First-principles data

According to DFT (PBEsol), fcc Co has an elastic Debye temperature of 542.6 K. Measurements on it find a Debye temperature of 410 K (cubic).
At the PBE+D3(BJ) level, LaVS4 (P2/m, No. 10) (with the lattice vectors of LaVSe4) shows a net moment of 0.3 μB/atom.